InV3O8 (P1) by r²SCAN+U => formation energy -2.25 eV per atom
MgBeGe2As4 (I-42m) by hybrid DFT (HSE06) => formation energy -0.24 eV per atom
Ca8MnFe2N8 (C2/m) by DFT (r2SCAN) => formation energy -0.93 eV per atom
TaRu5 (P-62m) by DFT (r2SCAN) => formation energy -0.10 eV per atom
Bi2MgSnO6 (R3) by HSEsol => formation energy -1.68 eV per atom
IOF3 (P2_12_12_1) by HSE06+D3 => formation energy -1.20 eV per atom
Sc2CdN (Cmcm) by DFT (r2SCAN) => formation energy -1.21 eV per atom
ScV2O4 (I4_1/amd) by r²SCAN+U => formation energy -2.90 eV per atom
MnPtAl (P6_3/mmc) by DFT (r2SCAN) => formation energy -0.83 eV per atom
Zr3Cu4Si4 (Immm) by DFT (r2SCAN) => formation energy -0.62 eV per atom
Pd4Al (I4/m) by DFT (r2SCAN) => formation energy -0.51 eV per atom
KTlPb (Imma) by DFT (r2SCAN) => formation energy -0.18 eV per atom